cubic Li8SrPt (Fm-3m, no. 225) was studied in r2SCAN, where its formation energy per atom equals -0.11 eV per atom.
cubic CsRbCl2 (Fm-3m, no. 225) was studied in r2SCAN+rVV10, where its formation energy per atom equals -2.30 eV per atom.
tetragonal YScIr2 (P4/mmm, no. 123) was studied in PBEsol, where its logarithmic average phonon frequency ω_log equals 12.1 meV and its λ_ep⟨(ħω)²⟩ equals 29 meV².
Within r2SCAN+rVV10, tetragonal NaMgP (P4/nmm, no. 129) is found to have a formation energy per atom of -0.76 eV per atom.
Within r2SCAN, monoclinic sodium metaantimonite (C2/m, no. 12) is found to have a volumetric mass density of 4.69 g/cm³ and a formation energy with respect to competing phases of 83 meV/atom.
monoclinic Na3Hg6Sn4F23 (Cm, no. 8) was studied in r2SCAN with independent particles and HSE06's gap, at long wavelengths, where its long-wavelength birefringence in the independent-particle approximation equals 0.404 and its zero-frequency IPA refractive index n(0) equals 1.74.
Within r2SCAN+rVV10, orthorhombic indium monoiodide (Cmcm, no. 63) is found to have a static dielectric constant ε_0 of 44.3. Experimentally, it has a static permittivity of 26 (orthorhombic, 298 K).
orthorhombic BaPbCl4 (Pmc21, no. 26) was studied in r2SCAN, where its volumetric mass density equals 4.76 g/cm³, its formation energy with respect to competing phases equals 11 meV/atom and its E_coh equals 3.84 eV per atom.
Within HSE06, rhombohedral CsTlI2F4 (R-3m, no. 166) is found to have a calculated bandgap of 3.55 eV.
orthorhombic NaCdIn2 (Cmcm, no. 63) was studied in r2SCAN+rVV10, where its cell volume per atom equals 25.1 Å^3/atom.
Within r2SCAN, trirutile-type magnesium bismuthate is found to have a volumetric mass density of 7.81 g/cm³, a formation energy with respect to competing phases of 14 meV/atom and an E_coh of 3.98 eV per atom.
Within r2SCAN, CaFe2O4-type BaHo2O4 is found to have an orientationally averaged coefficient of linear thermal expansion α_L at 300 K from fully quasiharmonic r²SCAN calculations of 9.7 10⁻⁶/K and a fraction of the positive contribution to thermal expansion canceled by modes with negative Grüneisen parameters at 300 K (r2SCAN) of 0.0 %.